formula  symmetry  case  theory  remark  result
TiWS2Se2  Cm  -  DFT-HSE06  -  computed band gap 0.00 eV
CrF6  R-3  at 4 GPa  DFT (LDA)  -  lowest optical phonon at the zone centre (negative if imaginary) 144.3 cm⁻¹
SrGeSb2O8  C2/m  -  MACE-MPA-0 (machine-learned potential)  -  volume 15.1 Å³/atom
CsClF6  R-3m  uniaxially strained by +1% along [11-20]  DFT-PBEsol  -  lowest optical phonon at the zone centre (negative if imaginary) 32.80 cm⁻¹; mean electronic relative permittivity 2.322; long-wavelength refractive index (mean over directions) 1.524
ordered Mg0.5Zn0.5O  P4/nmm  at 8 GPa  DFT-r2SCAN  -  volume 9.1 Å³/atom
NiAl3  C2/m  -  DFT-r2SCAN  without LO-TO splitting  highest zone-center phonon 410 cm-1
MgLa2  Cmcm  biaxially strained by +1% in the (001) plane  DFT-r2SCAN  -  lowest optical phonon at the zone centre (negative if imaginary) 29.33 cm⁻¹
Al2SbBi  P-4m2  -  DFT-HSE06  -  highest zone-centre vibration of the computed cell 333.4 cm⁻¹